Simulation summary

| Compound | Case | Theory | Remark | Result |
|---|---|---|---|---|
| indium gallium oxide (amorphous, 1 In per 2 Ga) | hydroxyl's O at interstitial H (charge +1) | LAK with a full core hole on r²SCAN geometries | such values missed their lab check; a learned potential made the glass; some sites aren't minima in HSE06; some sites include a lasting rearrangement of the glass | defect-induced shift of the O K-edge XAS onset for the same atom (highest of 32 sites) 2.96 eV; 1σ dispersion of the change in onset position of the oxygen K absorption edge over 32 sites 0.47 eV; site-matched ΔE0 of the O K edge onset relative to the pristine host, averaged over 7 sites bonded to 2 Ga 1.86 eV; mean shift of the O K-edge absorption onset for the 7 sites coordinated by 2 In and 1 Ga, relative to the same atom in the defect-free structure 1.93 eV; mean shift of the O K-edge absorption onset for the 10 sites coordinated by 1 In and 1 Ga, relative to the same atom in the defect-free structure 1.76 eV; mean shift of the O K-edge absorption onset for the 4 sites coordinated by 1 In and 2 Ga, relative to the same atom in the defect-free structure 1.83 eV |
| amorphous mixed oxide of indium, gallium and zinc in the atomic proportions 1:4:1 | O atom (neighbours Ga at 1.91 Å (which has 5 O), Ga at 2.02 Å (4 O), In at 2.32 Å (6 O), In at 2.35 Å (6 O); 1.75 Å from the defect) at an O vacancy (charge +2; the missing O was bonded to 3 Ga; nearest metals Ga at 1.6 Å, Ga at 2.3 Å, Ga at 3.0 Å, Ga at 3.2 Å and Ga at 3.3 Å) | r²SCAN with half a core hole | such values missed their lab check; a learned potential made the glass; includes a lasting rearrangement of the glass | O K-edge XAS onset shift vs. the same atom in the defect-free structure -0.35 eV; O K-edge absorption centroid shift relative to the same atom without the defect -0.21 eV |
| gallium zinc oxide (amorphous, 2 Ga per 1 Zn) | O atom (of a hydroxyl; neighbours Ga at 1.88 Å (which has 4 O), Ga at 1.88 Å (4 O); H at 1.015 Å; 1.01 Å from the defect) at interstitial H (charge +1; as a hydroxyl; nearest metals Ga at 2.4 Å, Ga at 2.6 Å, Zn at 2.6 Å, Ga at 2.6 Å and Zn at 3.2 Å) | r²SCAN with half a core hole | such values missed their lab check; a learned potential made the glass | O K-edge XAS onset shift vs. the same atom in the defect-free structure 1.65 eV; O K-edge absorption centroid shift relative to the same atom without the defect 1.54 eV |
| amorphous mixed oxide of indium, gallium and zinc in the atomic proportions 2:1:1 | O atom (neighbours Ga at 1.94 Å (which has 5 O), Zn at 2.04 Å (4 O), Zn at 2.13 Å (4 O), In at 2.16 Å (4 O); 2.65 Å from the defect) at an O vacancy (charge 0; the missing O was bonded to 3 In and 1 Zn; nearest metals In at 1.8 Å, In at 2.0 Å, Zn at 2.1 Å, In at 2.6 Å and Ga at 3.3 Å) | r²SCAN with a full core hole | such values missed their lab check; a learned potential made the glass | O K-edge XAS onset shift vs. the same atom in the defect-free structure -0.46 eV; O K-edge absorption centroid shift relative to the same atom without the defect -0.14 eV |
| amorphous phase of InGaZnO4 (3 K/ps quench) | O atom (of a hydroxyl; neighbours Ga at 2.03 Å (which has 5 O), In at 2.26 Å (6 O), Zn at 2.38 Å (5 O); H at 0.968 Å; 0.97 Å from the defect) at interstitial H (charge +1; as a hydroxyl; nearest metals Ga at 2.5 Å, Zn at 2.7 Å, Zn at 2.7 Å, In at 2.8 Å and Zn at 2.8 Å) | r²SCAN with half a core hole | such values missed their lab check; a learned potential made the glass | O K-edge XAS onset shift vs. the same atom in the defect-free structure 1.75 eV; O K-edge absorption centroid shift relative to the same atom without the defect 0.91 eV |
| amorphous mixed oxide of indium, gallium and zinc in the atomic proportions 5:1:6 | O atom (of a hydroxyl; neighbours In at 2.24 Å (which has 6 O), In at 2.28 Å (6 O), In at 2.34 Å (6 O); H at 0.996 Å; 1.0 Å from the defect) at interstitial H (charge +1; as a hydroxyl; nearest metals Zn at 2.4 Å, In at 2.5 Å, In at 2.6 Å, In at 2.7 Å and In at 3.0 Å) | r²SCAN with a full core hole | such values missed their lab check; a learned potential made the glass; the structure isn't a minimum in HSE06 | O K-edge XAS onset shift vs. the same atom in the defect-free structure 1.82 eV; O K-edge absorption centroid shift relative to the same atom without the defect 1.21 eV |
| amorphous mixed oxide of indium, gallium and zinc in the atomic proportions 2:2:1 | O atom (of a hydroxyl; neighbours Zn at 2.09 Å (which has 4 O), In at 2.16 Å (6 O), Zn at 2.18 Å (6 O); H at 0.977 Å; 0.98 Å from the defect) at interstitial H (charge +1; as a hydroxyl; nearest metals Zn at 2.4 Å, Zn at 2.6 Å, In at 2.7 Å, In at 2.7 Å and In at 2.8 Å) | r²SCAN with a full core hole | such values missed their lab check; a learned potential made the glass | O K-edge XAS onset shift vs. the same atom in the defect-free structure 2.19 eV; O K-edge absorption centroid shift relative to the same atom without the defect 0.70 eV |
| indium gallium oxide (amorphous, 1 In per 5 Ga) | O atom (of a hydroxyl; neighbours Ga at 1.87 Å (which has 4 O), Ga at 1.99 Å (5 O); H at 0.969 Å; 0.97 Å from the defect) at interstitial H (charge +1; as a hydroxyl; nearest metals Ga at 2.4 Å, Ga at 2.5 Å, Ga at 2.6 Å, Ga at 3.0 Å and Ga at 3.4 Å) | r²SCAN with half a core hole | such values missed their lab check; a learned potential made the glass | O K-edge XAS onset shift vs. the same atom in the defect-free structure 1.64 eV; O K-edge absorption centroid shift relative to the same atom without the defect 0.94 eV |